DFT results

When the (110) surface of La3Zn2Al [P4/mmm] (10.4 Å film) is calculated with r2SCAN, the density of states within about 0.2 eV of the Fermi energy is 0.848 states/eV per atom.

We ran PBEsol on the (10-10) facet of Hf$_{2}$ZnC [P6$_{3}$/mmc] (11.2 Å film) and found that its density of states within about 0.2 eV of the Fermi energy is 0.701 states/eV per atom.

We ran BEEF-vdW on the (110) surface of TiAuZn2 [F-43m] (8.8 Å film) and found that its density of states within about 0.2 eV of the Fermi energy is 0.656 states/eV per atom.

We ran rVV10 on a two-dimensional structure of TiMo$_{2}$S$_{5}$Se [Cm] (2 layers) and found that its density of states within about 0.2 eV of the Fermi energy is 0.428 states/eV per atom.

We ran HISS on MgSc$_{3}$Ru$_{2}$ [P4/mmm] (remark: doubtful) and found that its density of states within about 0.2 eV of the Fermi energy is 0.507 states/eV per atom.

When the (11-20) facet of HfWSi$_{2}$C$_{4}$ [P3m1] (6.4 Å film) is calculated with r2SCAN, the density of states within about 0.2 eV of the Fermi energy is 0.151 states/eV per atom.

We ran MS1 on the (110) surface of Mg5Rh4Pd [P4/mmm] (8.8 Å film) (remark: doubtful) and found that its density of states within about 0.2 eV of the Fermi energy is 0.445 states/eV per atom.

We ran r2SCAN on a (010) slab of Hf$_{2}$ZnSi (about 9 Å thick (on the ordered crystal's own axes), with Ga for the outermost Zn) and found that its density of states within about 0.2 eV of the Fermi energy is 0.598 states/eV per atom.

When the (110) facet of AuCu$_{2}$Zn [Pmm2] (10.8 Å film) is calculated with TASK, the density of states within about 0.2 eV of the Fermi energy is 0.304 states/eV per atom.

When a (100) slab of MoCo$_{2}$Pt (about 7 Å thick, with Ni for the outermost Co) is calculated with LDA, the density of states within about 0.2 eV of the Fermi energy is 1.233 states/eV per atom, the spin polarization near the Fermi level is -8.62 % and the highest spin magnetic moment among all atomic sites is 0.515 μ_B.

We ran HSE06 on the (100) facet of La$_{3}$Ni$_{7}$Cu$_{2}$ [C2/m] (4.1 Å film) and found that its density of states within about 0.2 eV of the Fermi energy is 0.253 states/eV per atom.

We ran SCAN+rVV10 on Ta$_{2}$WGe$_{6}$ [C222] and found that its density of states within about 0.2 eV of the Fermi energy is 0.292 states/eV per atom.

We ran PBEsol on the (001) surface of In2BiTe [Cmcm] (12.4 Å film) (remark: doubtful) and found that its density of states within about 0.2 eV of the Fermi energy is 0.304 states/eV per atom.

When CaLaSe$_{2}$ [I4$_{1}$/amd] is calculated with LDA, the density of states within about 0.2 eV of the Fermi energy is 0.421 states/eV per atom.

When TiFe$_{2}$Rh [F-43m] is calculated with r2SCAN (remark: doubtful), the density of states within about 0.2 eV of the Fermi energy is 0.385 states/eV per atom, the average electron speed at the Fermi level is 3.304 10⁵ m/s, the spin polarization near the Fermi level is 14.44 % and the highest spin magnetic moment among all atomic sites is 3.079 μ_B.

When the (11-20) facet of YSc$_{2}$N [R-3m] (6.5 Å film) is calculated with r2SCAN, the density of states within about 0.2 eV of the Fermi energy is 1.161 states/eV per atom.

When the (10-11) facet of Co$_{2}$Pd$_{3}$ [R-3m] (9.2 Å film) is calculated with r2SCAN, the density of states within about 0.2 eV of the Fermi energy is 1.011 states/eV per atom, the spin polarization near the Fermi level is -65.56 % and the highest spin magnetic moment among all atomic sites is 2.163 μ_B.

When the (001) facet of AgAl [Pmmn] (14.2 Å film) is calculated with r2SCAN (remark: doubtful), the density of states within about 0.2 eV of the Fermi energy is 0.357 states/eV per atom.

When ScPd4Au5 [P-1] is calculated with HSE06, the density of states within about 0.2 eV of the Fermi energy is 0.238 states/eV per atom.

We ran r2SCAN on a (110) slab of ScAu (about 14 Å thick) and found that its density of states within about 0.2 eV of the Fermi energy is 0.774 states/eV per atom.

When the (100) facet of Sc$_{4}$CS$_{3}$ [I4/mmm] (12.6 Å film) is calculated with r²SCAN+D3(BJ), the density of states within about 0.2 eV of the Fermi energy is 0.427 states/eV per atom.

When the (100) surface of Ta4NbGe3 [I4/mcm] (10.1 Å film) is calculated with PBEsol, the density of states within about 0.2 eV of the Fermi energy is 0.775 states/eV per atom.

We ran r2SCAN on WMn$_{2}$Si [Fm-3m] (remark: doubtful) and found that its density of states within about 0.2 eV of the Fermi energy is 0.341 states/eV per atom.

We ran LDA on the (001) facet of Mo$_{4}$AlS$_{8}$ [I-4m2] (9.7 Å film) and found that its density of states within about 0.2 eV of the Fermi energy is 0.417 states/eV per atom and its highest spin magnetic moment among all atomic sites is 0.000 μ_B.

When a two-dimensional structure of NbTe$_{2}$ [P6$_{3}$/mmc] (3 layers) is calculated with HISS, the density of states within about 0.2 eV of the Fermi energy is 0.548 states/eV per atom.

We ran rev-vdW-DF2 on the (001) facet of Pd$_{5}$Ag$_{2}$ [C2/c] (10.7 Å film) and found that its density of states within about 0.2 eV of the Fermi energy is 1.585 states/eV per atom.

We ran PBEsol on the (10-11) surface of Mg4Zn3 [P63/m] (7.7 Å film) and found that its density of states within about 0.2 eV of the Fermi energy is 0.365 states/eV per atom.

We ran HISS on the (0001) facet of Pd$_{2}$Sn$_{3}$ [P6$_{3}$/mmc] (6.5 Å film) and found that its density of states within about 0.2 eV of the Fermi energy is 0.419 states/eV per atom.

We ran HSE06 on a (001) slab of TaV$_{5}$W$_{6}$ (about 13 Å thick ({110} on the underlying cubic axes), with Hf for the outermost V) and found that its density of states within about 0.2 eV of the Fermi energy is 0.654 states/eV per atom.

When the (10-10) facet of Fe$_{3}$Al$_{2}$Si [P6$_{3}$/mmc] (8.3 Å film) is calculated with HISS, the density of states within about 0.2 eV of the Fermi energy is 0.234 states/eV per atom, the spin polarization near the Fermi level is 4.69 % and the highest spin magnetic moment among all atomic sites is 2.800 μ_B.

When BaCuBi [P-6m2] is calculated with r2SCAN, the density of states within about 0.2 eV of the Fermi energy is 0.197 states/eV per atom and the average electron speed at the Fermi level is 2.000 10⁵ m/s.

We ran r²SCAN+SOC on the (110) facet of Rh$_{4}$PtGa$_{5}$ [P4/mmm] (6.2 Å film) and found that its density of states within about 0.2 eV of the Fermi energy is 0.494 states/eV per atom.